Relaxed structures from a DFT study of Li on Zn's site next to N on Se's site in ZnSe (F-43m)

They can include metastable forms and reference structures, such as a clean host or a free molecule. Learned potentials proposed many of the starting structures, and made any amorphous part.

A periodic cell (LiNSe127Zn127, charge -1, net moment 1 μB), relaxed in HSE06:
256
Lattice="-11.402 11.402 11.402 11.402 -11.402 11.402 11.402 11.402 -11.402" pbc="T T T"
Se 9.994 9.994 -9.971
Zn 11.375 8.579 -8.562
Zn 8.579 11.375 -8.562
Se 9.979 7.123 -7.119
Se 7.123 9.979 -7.119
Zn 5.69 5.691 -5.686
Zn 11.399 5.704 -5.699
Zn 8.549 8.549 -5.704
Zn 5.703 11.4 -5.699
Se 4.264 4.264 -4.262
Se 9.974 4.274 -4.271
Se 15.676 4.282 -4.281
Se 7.122 7.122 -4.272
Se 12.833 7.153 -4.304
Se 4.274 9.974 -4.271
Se 9.983 9.983 -4.291
Se 7.153 12.833 -4.304
Se 4.282 15.676 -4.281
Zn 17.109 2.856 -2.852
Zn 14.248 5.72 -2.869
Zn 11.4 8.555 -2.864
Zn 8.555 11.401 -2.864
Zn 5.72 14.249 -2.869
Zn 2.856 17.109 -2.852
Zn 5.639 2.829 -2.793
Zn 11.4 2.85 -2.848
Zn 2.829 5.639 -2.793
Zn 8.54 5.692 -2.845
Zn 5.692 8.54 -2.845
Zn 2.85 11.4 -2.848
Se 4.192 1.44 -1.353
Se 9.974 1.424 -1.425
Se 15.681 1.426 -1.426
Se 1.439 4.192 -1.353
Se 7.114 4.266 -1.419
Se 12.83 4.284 -1.434
Se 4.266 7.114 -1.419
Se 9.975 7.126 -1.432
Se 1.424 9.974 -1.425
Se 7.126 9.975 -1.432
Se 4.284 12.83 -1.434
Se 1.426 15.681 -1.426
Li 0.037 0.037 0.037
Zn 5.655 0 0
Zn 17.121 0.003 0.003
Zn 8.541 2.843 0.007
Zn 14.255 2.853 -0.005
Zn 0 5.656 0
Zn 5.673 5.674 0.008
Zn 11.401 5.702 -0.004
Zn 2.843 8.541 0.007
Zn 8.545 8.545 -0.002
Zn 5.702 11.401 -0.004
Zn 11.399 11.4 -0.001
Zn 2.853 14.255 -0.005
Zn 0.003 17.121 0.003
Zn 2.672 2.672 0.27
Se 4.192 -1.353 1.439
Se 9.974 -1.424 1.424
Se 15.681 -1.426 1.426
Se 7.112 1.425 1.425
Se 12.829 1.423 1.423
Se 18.54 1.424 1.424
Se -1.353 4.192 1.439
Se 4.25 4.251 1.435
Se 9.976 4.275 1.423
Se 15.679 4.275 1.424
Se 1.425 7.112 1.425
Se 7.115 7.115 1.42
Se 12.827 7.126 1.425
Se -1.425 9.974 1.424
Se 4.275 9.976 1.423
Se 9.972 9.973 1.424
Se 1.423 12.829 1.423
Se 7.126 12.827 1.425
Se -1.426 15.681 1.426
Se 4.275 15.679 1.424
Se 1.424 18.541 1.424
N 1.7 1.7 1.7
Zn 2.672 0.271 2.672
Zn 0.27 2.672 2.672
Zn 5.639 -2.793 2.829
Zn 11.4 -2.848 2.85
Zn 8.541 0.007 2.843
Zn 11.402 2.849 2.849
Zn 17.115 2.838 2.838
Zn -2.793 5.639 2.829
Zn 14.255 5.699 2.85
Zn 0.007 8.541 2.843
Zn -2.848 11.4 2.85
Zn 2.849 11.402 2.849
Zn 5.699 14.255 2.85
Zn 2.838 17.115 2.838
Zn 17.109 -2.852 2.856
Zn 14.255 -0.005 2.853
Zn 5.695 2.864 2.864
Zn 2.864 5.695 2.864
Zn 8.553 5.705 2.851
Zn 5.705 8.553 2.851
Zn 11.404 8.553 2.854
Zn 8.553 11.404 2.854
Zn -0.006 14.255 2.853
Zn -2.852 17.109 2.856
Se 1.439 -1.353 4.191
Se -1.353 1.44 4.191
Se 4.264 -4.262 4.264
Se 9.974 -4.271 4.274
Se 15.676 -4.281 4.282
Se 7.114 -1.419 4.266
Se 12.83 -1.434 4.284
Se 4.25 1.435 4.25
Se 9.976 1.423 4.275
Se 15.679 1.424 4.275
Se -4.262 4.264 4.264
Se 1.435 4.25 4.25
Se 7.133 4.282 4.282
Se 12.826 4.275 4.275
Se -1.419 7.114 4.266
Se 4.282 7.134 4.282
Se 9.977 7.129 4.278
Se -4.271 9.974 4.274
Se 1.423 9.976 4.275
Se 7.129 9.977 4.278
Se -1.434 12.83 4.284
Se 4.275 12.826 4.275
Se -4.281 15.676 4.282
Se 1.424 15.679 4.275
Zn 2.829 -2.793 5.639
Zn -2.793 2.829 5.639
Zn 5.69 -5.686 5.69
Zn 11.399 -5.699 5.703
Zn 14.248 -2.869 5.72
Zn 8.54 -2.845 5.692
Zn 0 0 5.655
Zn 5.673 0.008 5.673
Zn 11.401 -0.004 5.702
Zn 14.255 2.85 5.699
Zn 2.864 2.864 5.695
Zn 8.553 2.851 5.705
Zn -5.686 5.691 5.69
Zn 0.008 5.673 5.673
Zn 5.708 5.708 5.708
Zn 11.405 5.705 5.705
Zn -2.845 8.54 5.692
Zn 2.851 8.553 5.705
Zn 8.563 8.563 5.715
Zn -5.699 11.399 5.703
Zn -0.004 11.401 5.702
Zn 5.705 11.405 5.705
Zn -2.869 14.249 5.72
Zn 2.85 14.255 5.699
Se 9.979 -7.119 7.123
Se 7.122 -4.272 7.122
Se 4.266 -1.419 7.114
Se 9.975 -1.431 7.126
Se 1.425 1.425 7.112
Se 7.115 1.421 7.115
Se 12.827 1.425 7.126
Se -1.419 4.266 7.114
Se 4.282 4.282 7.133
Se 9.977 4.278 7.129
Se -4.272 7.122 7.122
Se 1.42 7.115 7.115
Se 7.132 7.132 7.132
Se 12.828 7.127 7.127
Se -7.119 9.979 7.123
Se -1.432 9.975 7.126
Se 4.278 9.977 7.129
Se 9.981 9.981 7.139
Se 1.425 12.827 7.126
Se 7.127 12.828 7.127
Se 12.833 -4.304 7.153
Se -4.304 12.833 7.153
Zn 8.549 -5.704 8.549
Zn 5.692 -2.845 8.54
Zn 2.843 0.007 8.541
Zn 8.545 -0.002 8.545
Zn 0.007 2.843 8.541
Zn -2.845 5.692 8.54
Zn -5.704 8.549 8.549
Zn -0.002 8.545 8.545
Zn 11.375 -8.561 8.579
Zn 11.4 -2.864 8.555
Zn 5.705 2.851 8.553
Zn 11.404 2.854 8.553
Zn 2.851 5.705 8.553
Zn 8.563 5.715 8.563
Zn 5.715 8.563 8.563
Zn 11.438 8.584 8.584
Zn -8.562 11.375 8.579
Zn -2.864 11.401 8.555
Zn 2.854 11.404 8.553
Zn 8.584 11.438 8.584
Se 9.994 -9.971 9.994
Se 7.123 -7.119 9.979
Se 4.274 -4.271 9.974
Se 9.983 -4.291 9.983
Se 1.424 -1.424 9.974
Se 7.126 -1.431 9.975
Se -1.425 1.424 9.974
Se 4.275 1.423 9.976
Se 9.972 1.424 9.973
Se -4.271 4.274 9.974
Se 1.423 4.275 9.976
Se 7.129 4.278 9.977
Se -7.119 7.123 9.979
Se -1.432 7.126 9.975
Se 4.278 7.129 9.977
Se 9.981 7.139 9.981
Se -9.971 9.994 9.994
Se -4.291 9.983 9.983
Se 1.424 9.973 9.973
Se 7.139 9.981 9.981
Zn 8.579 -8.561 11.375
Zn 5.703 -5.699 11.399
Zn 8.555 -2.864 11.4
Zn 2.85 -2.848 11.4
Zn 5.702 -0.004 11.401
Zn 11.399 -0.001 11.399
Zn -2.848 2.85 11.4
Zn 2.849 2.849 11.402
Zn 8.553 2.854 11.404
Zn -5.699 5.704 11.399
Zn -0.004 5.702 11.401
Zn 5.705 5.705 11.405
Zn -8.562 8.579 11.375
Zn -2.864 8.555 11.4
Zn 2.854 8.553 11.404
Zn 8.584 8.584 11.438
Zn -0.001 11.4 11.399
Se 7.153 -4.304 12.833
Se 4.284 -1.434 12.83
Se 1.423 1.423 12.829
Se 7.126 1.425 12.827
Se -1.434 4.284 12.83
Se 4.275 4.275 12.826
Se 1.425 7.126 12.827
Se 7.127 7.127 12.828
Se -4.304 7.153 12.833
Zn 5.72 -2.869 14.248
Zn -2.869 5.72 14.248
Zn 2.853 -0.005 14.255
Zn 5.699 2.85 14.255
Zn -0.006 2.853 14.255
Zn 2.85 5.699 14.255
Se 4.282 -4.281 15.676
Se 1.426 -1.426 15.681
Se -1.426 1.426 15.681
Se 4.275 1.424 15.679
Se -4.281 4.282 15.676
Se 1.424 4.275 15.679
Zn 2.856 -2.852 17.109
Zn 0.003 0.003 17.121
Zn 2.838 2.838 17.115
Zn -2.852 2.856 17.109
Se 1.424 1.424 18.541

A periodic cell (LiNSe127Zn127, charge -2), relaxed in HSE06:
256
Lattice="-11.402 11.402 11.402 11.402 -11.402 11.402 11.402 11.402 -11.402" pbc="T T T"
Se 10.032 10.032 -10.004
Zn 11.366 8.612 -8.569
Zn 8.612 11.366 -8.569
Se 9.979 7.127 -7.124
Se 7.127 9.98 -7.124
Zn 11.4 11.4 -5.763
Zn 5.688 5.688 -5.683
Zn 11.397 5.71 -5.702
Zn 8.549 8.55 -5.706
Zn 5.71 11.397 -5.702
Se 4.264 4.265 -4.259
Se 9.974 4.276 -4.272
Se 15.677 4.282 -4.28
Se 7.121 7.122 -4.271
Se 12.834 7.151 -4.301
Se 4.275 9.974 -4.272
Se 9.981 9.982 -4.289
Se 7.151 12.834 -4.301
Se 4.281 15.677 -4.28
Zn 17.115 2.856 -2.852
Zn 14.248 5.72 -2.869
Zn 11.398 8.555 -2.866
Zn 8.555 11.399 -2.866
Zn 5.719 14.248 -2.869
Zn 2.856 17.115 -2.852
Zn 5.632 2.819 -2.784
Zn 11.398 2.85 -2.848
Zn 2.819 5.632 -2.784
Zn 8.535 5.69 -2.841
Zn 5.689 8.536 -2.841
Zn 2.85 11.398 -2.848
Se 4.193 1.444 -1.353
Se 9.972 1.425 -1.424
Se 15.683 1.426 -1.425
Se 1.443 4.193 -1.353
Se 7.111 4.267 -1.418
Se 12.83 4.283 -1.433
Se 4.267 7.111 -1.418
Se 9.975 7.125 -1.43
Se 1.424 9.973 -1.424
Se 7.125 9.975 -1.43
Se 4.283 12.83 -1.433
Se 1.425 15.684 -1.425
Zn 17.134 0.007 0.007
Zn 8.53 2.841 0.01
Zn 14.259 2.853 -0.005
Zn 5.655 5.655 0.026
Zn 11.399 5.701 -0.002
Zn 2.84 8.531 0.01
Zn 8.541 8.542 0.001
Zn 5.7 11.399 -0.002
Zn 11.4 11.4 -0.003
Zn 2.852 14.259 -0.005
Zn 0.007 17.134 0.007
Li 0.349 0.35 0.349
Zn 2.566 2.566 0.331
Se 4.193 -1.353 1.444
Se 9.972 -1.424 1.425
Se 15.683 -1.425 1.426
Se 7.105 1.425 1.425
Se 12.829 1.424 1.424
Se 18.551 1.424 1.424
Se -1.353 4.193 1.444
Se 4.229 4.229 1.413
Se 9.974 4.275 1.424
Se 15.682 4.274 1.425
Se 1.425 7.106 1.425
Se 7.113 7.113 1.42
Se 12.827 7.126 1.425
Se -1.424 9.973 1.425
Se 4.275 9.974 1.424
Se 9.973 9.973 1.425
Se 1.424 12.829 1.424
Se 7.126 12.827 1.425
Se -1.425 15.684 1.426
Se 4.274 15.682 1.425
Se 1.424 18.552 1.424
N 1.486 1.486 1.486
Zn 2.566 0.332 2.566
Zn 0.331 2.566 2.566
Zn 5.632 -2.784 2.819
Zn 11.398 -2.848 2.85
Zn 8.53 0.01 2.841
Zn 17.128 2.834 2.833
Zn -2.784 5.632 2.819
Zn 14.258 5.698 2.85
Zn 0.01 8.531 2.841
Zn -2.848 11.399 2.85
Zn 5.698 14.258 2.85
Zn 2.833 17.129 2.833
Zn 17.115 -2.851 2.856
Zn 14.259 -0.005 2.853
Zn 5.658 2.86 2.86
Zn 11.4 2.851 2.851
Zn 2.86 5.659 2.86
Zn 8.545 5.702 2.855
Zn 5.702 8.546 2.855
Zn 11.404 8.554 2.858
Zn 2.85 11.4 2.851
Zn 8.554 11.404 2.858
Zn -0.005 14.259 2.853
Zn -2.852 17.115 2.856
Se 1.444 -1.353 4.193
Se -1.353 1.444 4.193
Se 4.229 1.413 4.229
Se 1.412 4.229 4.229
Se 4.264 -4.259 4.265
Se 9.974 -4.272 4.275
Se 15.677 -4.28 4.282
Se 7.111 -1.418 4.267
Se 12.83 -1.433 4.283
Se 9.974 1.424 4.275
Se 15.682 1.425 4.274
Se -4.26 4.265 4.265
Se 7.125 4.277 4.277
Se 12.826 4.277 4.277
Se -1.418 7.112 4.267
Se 4.277 7.126 4.277
Se 9.975 7.129 4.279
Se -4.272 9.974 4.275
Se 1.424 9.974 4.275
Se 7.129 9.976 4.279
Se -1.433 12.83 4.283
Se 4.277 12.826 4.277
Se -4.28 15.678 4.281
Se 1.425 15.682 4.274
Zn 2.819 -2.784 5.632
Zn -2.784 2.819 5.632
Zn 5.688 -5.682 5.688
Zn 11.397 -5.702 5.71
Zn 14.248 -2.869 5.72
Zn 8.535 -2.841 5.69
Zn 5.655 0.026 5.655
Zn 11.399 -0.002 5.7
Zn 14.258 2.85 5.698
Zn 2.86 2.86 5.658
Zn 8.545 2.855 5.702
Zn -5.683 5.688 5.688
Zn 0.026 5.655 5.655
Zn 5.705 5.705 5.705
Zn 11.407 5.712 5.712
Zn -2.841 8.536 5.69
Zn 2.854 8.546 5.702
Zn 8.567 8.567 5.722
Zn -5.702 11.397 5.71
Zn -0.002 11.399 5.7
Zn 5.712 11.407 5.712
Zn -2.869 14.248 5.72
Zn 2.849 14.258 5.698
Se 9.979 -7.123 7.127
Se 7.121 -4.271 7.122
Se 4.267 -1.418 7.111
Se 9.975 -1.43 7.125
Se 1.425 1.426 7.106
Se 7.113 1.42 7.113
Se 12.827 1.425 7.126
Se -1.418 4.267 7.111
Se 4.277 4.277 7.126
Se 9.975 4.279 7.129
Se -4.271 7.122 7.122
Se 1.42 7.113 7.113
Se 7.131 7.131 7.131
Se 12.824 7.135 7.135
Se -7.124 9.98 7.127
Se -1.43 9.975 7.125
Se 4.279 9.976 7.129
Se 9.982 9.983 7.144
Se 1.425 12.827 7.126
Se 7.135 12.824 7.135
Se 12.834 -4.301 7.151
Se -4.301 12.834 7.151
Zn 8.549 -5.705 8.55
Zn 5.689 -2.841 8.536
Zn 2.84 0.01 8.531
Zn 8.541 0.001 8.542
Zn 0.01 2.841 8.531
Zn 5.702 2.855 8.546
Zn -2.841 5.69 8.536
Zn 2.854 5.703 8.546
Zn -5.706 8.55 8.55
Zn 0.001 8.542 8.542
Zn 11.366 -8.568 8.612
Zn 11.398 -2.866 8.555
Zn 11.404 2.858 8.554
Zn 8.567 5.722 8.567
Zn 5.722 8.567 8.567
Zn 11.453 8.612 8.612
Zn -8.569 11.366 8.612
Zn -2.866 11.399 8.555
Zn 2.858 11.404 8.554
Zn 8.612 11.453 8.612
Se 10.032 -10.004 10.032
Se 7.127 -7.123 9.979
Se 4.275 -4.272 9.974
Se 9.981 -4.289 9.982
Se 1.424 -1.424 9.972
Se 7.125 -1.43 9.975
Se -1.424 1.425 9.972
Se 4.275 1.424 9.974
Se 9.973 1.425 9.973
Se -4.272 4.276 9.974
Se 1.424 4.275 9.974
Se 7.129 4.279 9.975
Se -7.124 7.127 9.979
Se -1.43 7.125 9.975
Se 4.279 7.129 9.975
Se 9.982 7.144 9.982
Se -10.005 10.032 10.032
Se -4.289 9.982 9.982
Se 1.424 9.973 9.973
Se 7.144 9.983 9.982
Zn 8.612 -8.568 11.366
Zn 11.4 -5.763 11.4
Zn 5.71 -5.702 11.397
Zn 8.555 -2.866 11.399
Zn 2.85 -2.848 11.398
Zn 5.7 -0.002 11.399
Zn 11.4 -0.002 11.4
Zn -2.848 2.85 11.398
Zn 2.85 2.851 11.4
Zn 8.554 2.858 11.404
Zn -5.702 5.71 11.397
Zn -0.002 5.701 11.399
Zn 5.712 5.712 11.407
Zn -8.569 8.612 11.366
Zn -2.866 8.555 11.399
Zn 2.858 8.554 11.404
Zn -5.764 11.4 11.4
Zn -0.003 11.4 11.4
Zn 8.612 8.612 11.453
Se 7.151 -4.301 12.834
Se 4.283 -1.433 12.83
Se 1.424 1.424 12.829
Se 7.126 1.425 12.827
Se -1.433 4.283 12.83
Se 4.277 4.277 12.826
Se 1.425 7.126 12.827
Se 7.135 7.135 12.824
Se -4.301 7.151 12.834
Zn 5.719 -2.869 14.248
Zn -2.869 5.72 14.248
Zn 2.852 -0.005 14.259
Zn 5.698 2.85 14.258
Zn -0.005 2.853 14.259
Zn 2.849 5.698 14.258
Se 4.281 -4.28 15.677
Se 1.425 -1.425 15.684
Se -1.425 1.426 15.684
Se 4.274 1.425 15.682
Se -4.28 4.282 15.677
Se 1.425 4.274 15.682
Zn 2.856 -2.851 17.115
Zn 0.007 0.007 17.134
Zn 2.833 2.834 17.129
Zn -2.852 2.856 17.115
Se 1.424 1.424 18.552

A periodic cell (LiNSe127Zn127, charge -1, net moment 1 μB), relaxed in DD-r2SCAN (15.6% exact exchange):
256
Lattice="-11.3277 11.3277 11.3277 11.3277 -11.3277 11.3277 11.3277 11.3277 -11.3277" pbc="T T T"
Se 9.944 9.944 -9.911
Zn 11.298 8.525 -8.507
Zn 8.525 11.299 -8.507
Se 9.914 7.078 -7.073
Se 7.077 9.915 -7.073
Zn 11.326 5.667 -5.661
Zn 8.494 8.495 -5.667
Zn 5.666 11.326 -5.661
Zn 5.654 5.655 -5.65
Se 15.575 4.254 -4.251
Se 12.75 7.107 -4.275
Se 9.918 9.919 -4.262
Se 7.106 12.751 -4.275
Se 4.253 15.576 -4.251
Se 4.237 4.238 -4.234
Se 9.909 4.247 -4.242
Se 7.076 7.077 -4.243
Se 4.246 9.91 -4.242
Zn 5.603 2.812 -2.775
Zn 11.327 2.832 -2.829
Zn 16.999 2.836 -2.833
Zn 2.811 5.604 -2.775
Zn 8.484 5.656 -2.825
Zn 14.156 5.683 -2.85
Zn 5.655 8.485 -2.825
Zn 11.326 8.5 -2.844
Zn 2.831 11.327 -2.829
Zn 8.499 11.327 -2.844
Zn 5.682 14.157 -2.85
Zn 2.836 17 -2.833
Se 9.909 1.415 -1.415
Se 15.579 1.417 -1.415
Se 7.068 4.239 -1.409
Se 12.747 4.257 -1.424
Se 4.238 7.068 -1.409
Se 9.91 7.08 -1.421
Se 1.414 9.91 -1.415
Se 7.08 9.911 -1.421
Se 4.256 12.747 -1.424
Se 1.417 15.58 -1.415
Se 4.166 1.43 -1.345
Se 1.429 4.167 -1.345
Zn 5.62 0.001 0.001
Zn 17.01 0.004 0.005
Zn 8.486 2.826 0.007
Zn 14.163 2.835 -0.005
Zn 0 5.62 0.001
Zn 5.633 5.633 0.008
Zn 11.327 5.665 -0.003
Zn 2.825 8.487 0.007
Zn 8.487 8.488 0
Zn 5.665 11.328 -0.003
Zn 11.325 11.325 0.001
Zn 2.835 14.163 -0.005
Zn 0.004 17.011 0.005
Li 0.128 0.129 0.129
Zn 2.649 2.65 0.26
Se 9.909 -1.415 1.415
Se 15.579 -1.416 1.418
Se 4.166 -1.346 1.43
Se 7.067 1.416 1.417
Se 12.745 1.415 1.415
Se 18.42 1.416 1.416
Se -1.346 4.167 1.43
Se 4.215 4.216 1.423
Se 9.911 4.248 1.415
Se 15.576 4.248 1.416
Se 1.416 7.067 1.417
Se 7.066 7.066 1.412
Se 12.743 7.081 1.417
Se -1.415 9.91 1.415
Se 4.248 9.912 1.415
Se 9.907 9.907 1.416
Se 1.414 12.746 1.415
Se 7.08 12.744 1.417
Se -1.416 15.579 1.418
Se 4.248 15.577 1.416
Se 1.415 18.421 1.416
N 1.668 1.668 1.668
Zn 2.649 0.26 2.65
Zn 0.259 2.65 2.65
Zn 5.603 -2.776 2.812
Zn 11.327 -2.829 2.832
Zn 16.999 -2.833 2.837
Zn 8.486 0.007 2.826
Zn 14.163 -0.005 2.836
Zn 5.656 2.843 2.844
Zn 11.328 2.832 2.832
Zn 17.003 2.82 2.82
Zn -2.776 5.604 2.812
Zn 2.843 5.657 2.844
Zn 8.496 5.668 2.833
Zn 14.162 5.663 2.833
Zn 0.006 8.487 2.826
Zn 5.667 8.497 2.833
Zn 11.329 8.498 2.837
Zn -2.83 11.327 2.832
Zn 2.831 11.329 2.832
Zn 8.498 11.329 2.837
Zn -0.005 14.163 2.836
Zn 5.662 14.163 2.833
Zn -2.833 17 2.837
Zn 2.819 17.004 2.82
Se 4.237 -4.234 4.238
Se 9.909 -4.243 4.247
Se 7.068 -1.409 4.239
Se 1.429 -1.346 4.167
Se -1.346 1.43 4.167
Se 4.215 1.422 4.216
Se 9.911 1.415 4.248
Se 15.576 1.416 4.249
Se -4.235 4.238 4.238
Se 1.422 4.216 4.216
Se -1.41 7.068 4.239
Se -4.243 9.91 4.247
Se 1.414 9.912 4.248
Se 1.416 15.577 4.249
Se 15.575 -4.251 4.254
Se 12.747 -1.424 4.257
Se 12.742 4.25 4.25
Se 7.084 4.253 4.253
Se 4.252 7.085 4.253
Se 9.911 7.083 4.251
Se 7.083 9.911 4.251
Se -1.425 12.747 4.257
Se 4.249 12.742 4.25
Se -4.252 15.576 4.254
Zn 2.811 -2.776 5.604
Zn 0 0.001 5.621
Zn 5.633 0.008 5.634
Zn -2.776 2.812 5.604
Zn 0.007 5.633 5.634
Zn 11.326 -5.662 5.667
Zn 5.654 -5.65 5.655
Zn 8.485 -2.826 5.656
Zn 14.156 -2.85 5.683
Zn 11.327 -0.003 5.665
Zn 2.843 2.843 5.657
Zn 8.496 2.833 5.668
Zn 14.162 2.833 5.663
Zn -5.65 5.655 5.655
Zn 5.67 5.671 5.671
Zn 11.331 5.672 5.672
Zn -2.826 8.485 5.656
Zn 2.832 8.497 5.668
Zn 8.508 8.509 5.681
Zn -5.662 11.326 5.667
Zn -0.004 11.328 5.665
Zn 5.672 11.332 5.672
Zn -2.85 14.157 5.683
Zn 2.832 14.163 5.663
Se 9.914 -7.073 7.078
Se 12.75 -4.275 7.107
Se 7.076 -4.244 7.077
Se 4.238 -1.409 7.069
Se 9.91 -1.421 7.08
Se 1.416 1.416 7.068
Se 7.066 1.411 7.067
Se 12.743 1.416 7.081
Se -1.41 4.239 7.069
Se 4.252 4.253 7.085
Se 9.911 4.251 7.083
Se -4.244 7.077 7.077
Se 1.411 7.067 7.067
Se 7.085 7.086 7.086
Se 12.742 7.087 7.087
Se -7.074 9.915 7.078
Se -1.422 9.911 7.08
Se 4.251 9.911 7.083
Se 9.917 9.918 7.095
Se 1.416 12.744 7.081
Se 7.086 12.742 7.087
Se -4.276 12.75 7.107
Zn 11.298 -8.508 8.526
Zn 8.494 -5.667 8.495
Zn 5.655 -2.826 8.485
Zn 11.326 -2.844 8.5
Zn 2.825 0.007 8.487
Zn 8.488 -0.001 8.488
Zn 0.006 2.826 8.487
Zn 5.667 2.833 8.497
Zn 11.329 2.837 8.498
Zn -2.826 5.656 8.485
Zn 2.832 5.668 8.497
Zn 8.508 5.68 8.509
Zn -5.668 8.495 8.495
Zn -0.001 8.488 8.488
Zn 5.68 8.509 8.509
Zn 11.365 8.539 8.539
Zn -8.508 11.299 8.526
Zn -2.845 11.327 8.5
Zn 2.836 11.329 8.498
Zn 8.539 11.365 8.539
Se 9.944 -9.911 9.945
Se 7.077 -7.073 9.915
Se 9.918 -4.262 9.919
Se 4.246 -4.243 9.91
Se 1.414 -1.415 9.91
Se 7.08 -1.421 9.911
Se -1.415 1.415 9.91
Se 4.248 1.415 9.912
Se 9.907 1.416 9.907
Se -4.243 4.247 9.91
Se 1.414 4.248 9.912
Se 7.083 4.251 9.912
Se -7.074 7.078 9.915
Se -1.422 7.08 9.911
Se 4.251 7.083 9.912
Se 9.917 7.095 9.918
Se -9.912 9.944 9.945
Se -4.263 9.919 9.919
Se 1.415 9.907 9.907
Se 7.094 9.918 9.918
Zn 8.525 -8.508 11.299
Zn 5.666 -5.662 11.327
Zn 2.831 -2.829 11.327
Zn 8.499 -2.844 11.327
Zn 5.665 -0.003 11.328
Zn 11.325 0.001 11.326
Zn -2.83 2.832 11.327
Zn 2.831 2.832 11.329
Zn 8.498 2.837 11.33
Zn -5.662 5.667 11.327
Zn -0.004 5.665 11.328
Zn 5.672 5.672 11.332
Zn -8.508 8.525 11.299
Zn -2.845 8.5 11.327
Zn 2.836 8.498 11.33
Zn 0 11.325 11.326
Zn 8.539 8.539 11.365
Se 4.256 -1.424 12.748
Se 1.414 1.415 12.746
Se 7.08 1.416 12.744
Se 4.249 4.25 12.743
Se -1.425 4.257 12.748
Se 1.416 7.081 12.744
Se 7.086 7.087 12.743
Se 7.106 -4.275 12.751
Se -4.276 7.107 12.751
Zn 5.682 -2.85 14.157
Zn 2.835 -0.005 14.163
Zn -0.005 2.835 14.163
Zn 5.662 2.833 14.163
Zn -2.85 5.683 14.157
Zn 2.832 5.663 14.163
Se 4.253 -4.251 15.576
Se 1.417 -1.416 15.58
Se -1.416 1.417 15.58
Se 4.248 1.416 15.577
Se 1.416 4.248 15.577
Se -4.252 4.254 15.576
Zn 2.836 -2.833 17
Zn 0.004 0.004 17.011
Zn -2.833 2.836 17
Zn 2.819 2.82 17.004
Se 1.415 1.416 18.421
